First-principles data

Formula  Case  Theory  Remark  Result
amorphous HfO2 with 6.7 F per nm²  reaction C4H9S* → C4H8 + S* + H* at a full inhibitor layer of butanethiol (bound by BuSH + F* → C4H9S* + HF; 4.2 per nm²), 1.19 nm² cell  transition-state theory on r²SCAN+rVV10  this method missed its lab check on layers' densities and losses; one patch of a glass that a learned potential made; the loss may only thin the layer; the slab has a lower form  log10 of the net turnover frequency in s⁻¹ at 150 °C, neglecting competing reactions -12.7; log10 of the net turnover frequency in s⁻¹ at 250 °C, neglecting competing reactions -7.7; log10 of the net turnover frequency in s⁻¹ at 350 °C, neglecting competing reactions -4.4; log10 of the net turnover frequency in s⁻¹ at 450 °C, neglecting competing reactions -1.9
methyl-functionalized amorphous SiO2 (model of SiOCH) with 2.8 Si-CH3/nm² and 1.4 OH/nm²  reaction O-[C3H9Si]* + Co(iPr-amd)2 → O-Co(iPr-amd)* + [C3H9Si]iPr-amd (Co(iPr-amd)2 = bis(N,N'-diisopropylacetamidinato)cobalt) at a full inhibitor layer of (dimethylamino)trimethylsilane (bound by SiMe3(NMe2) + H* → SiC3H9* + C2H7N; 0.7 per nm²), 10 Pa gas pressure, 1.45 nm² cell  transition-state theory on ωB97M-V//r²SCAN+rVV10  not checked against measurements; one patch of a glass that a learned potential made; the slab may have a lower form; with estimated vibrations  log10 of the net turnover frequency in s⁻¹ at 150 °C, neglecting competing reactions -18.7; log10 of the net turnover frequency in s⁻¹ at 250 °C, neglecting competing reactions -16.0; log10 of the net turnover frequency in s⁻¹ at 350 °C, neglecting competing reactions -14.2
W(110) (clean surface)  reaction Hf(NMe2)4 → C8H23HfN4* + H* (by C-H scission; Hf(NMe2)4 = tetrakis(dimethylamido)hafnium) at a full inhibitor layer of octylphosphonic acid (bound by OctPO3H2 → PC8H18O3* + ½ H2; 5.4 per nm²), 10 Pa gas pressure, 1.48 nm² cell  transition-state theory on r²SCAN+rVV10  not checked against measurements; a surface atom is drawn up, over an unknown barrier; from a constrained structure, not a true saddle; its electronic state is in doubt; the final products' energy is unknown; with estimated vibrations  log10 of the net turnover frequency in s⁻¹ at 150 °C, neglecting competing reactions -154.5; log10 of the net turnover frequency in s⁻¹ at 250 °C, neglecting competing reactions -126.2; log10 of the net turnover frequency in s⁻¹ at 350 °C, neglecting competing reactions -107.0
Ru(0001) (clean surface)  reaction HfCl4 → HfCl3* + Cl* at a full inhibitor layer of butylsilane (bound by SiH3(nBu) → SiC4H10* + H2; 6.3 per nm²), less one molecule per cell,, 10 Pa gas pressure, 1.57 nm² cell  transition-state theory on optB88-vdW//r²SCAN+rVV10  not checked against measurements; from a constrained structure, not a true saddle; the inhibitors move aside, over an unknown barrier; the product can fall back, so it assumes a further step that takes 1 s; the reference layer relaxed to a lower form; the top may be a constrained point on the way into the layer; with estimated vibrations  log10 of the net turnover frequency in s⁻¹ at 150 °C, neglecting competing reactions -27.6; log10 of the net turnover frequency in s⁻¹ at 250 °C, neglecting competing reactions -24.8; log10 of the net turnover frequency in s⁻¹ at 350 °C, neglecting competing reactions -22.9
bare TiN(100)  reaction Mn(iPr-amd)2 → Mn(iPr-amd)* + iPr-amd* (Mn(iPr-amd)2 = bis(N,N'-diisopropylacetamidinato)manganese) at a full inhibitor layer of aniline (bound by aniline → C6H6N* + ½ H2; 4.5 per nm²), 1.78 nm² cell, gas at 10 Pa  transition-state theory on r²SCAN+rVV10  not checked against measurements; a structure isn't fully relaxed; a surface atom is drawn up, over an unknown barrier; from a constrained structure, not a true saddle; the final products' energy is unknown; with estimated vibrations  log10 of the net turnover frequency in s⁻¹ at 150 °C, neglecting competing reactions -86.2; log10 of the net turnover frequency in s⁻¹ at 250 °C, neglecting competing reactions -70.6; log10 of the net turnover frequency in s⁻¹ at 350 °C, neglecting competing reactions -60.0